Calculated properties

[a mean-field microkinetic model on optB88-vdW//rev-vdW-DF2 (worse than guessing on published processes)] thermal ALD cycle Ir(CH2CHCH2)3 / purge / H2O / purge for Ir on Ir(211), doses: 10 Pa for 2 s then 100 Pa for 10 s, with 5 s purges (remark: this model missed its lab check; every site acts as a step edge in the model; the precursor already loosens a ligand as it lands; the model has no sink for the precursor's carbon, so any that stays limits growth; near this end, growth that counts as self-limited may still rise with the dose): bottom of the ALD process temperature window, scan of 50–400 °C = 300 °C
[a mean-field microkinetic model on rev-vdW-DF2 (worse than guessing on published processes)] thermal ALD of Ru on Ru(0001) from RuF5, then NH3, doses: 10 Pa for 2 s then 100 Pa for 10 s, with 5 s purges (remark: this model missed its lab check; rests on which adsorbates are assumed to crowd each other; by-products leave only because the model's crowding weakens their binding): bottom of the ALD process temperature window, scan of 50–400 °C = 375 °C, maximum ALD window temperature in a 50–400 °C scan = 400 °C
[a mean-field microkinetic model on r2SCAN+rVV10//rev-vdW-DF2 (worse than guessing on published processes)] thermal ALD of Rh on Rh(111) using Rh(C2H4)2(acac) and N2H4, doses: 10 Pa for 2 s then 100 Pa for 10 s, with 5 s purges, acac: acetylacetonate (remark: this model missed its lab check; the model has no sink for the precursor's carbon, so any that stays limits growth; the slab's lower magnetic state isn't used): bottom of the ALD process temperature window, scan of 50–400 °C = 275 °C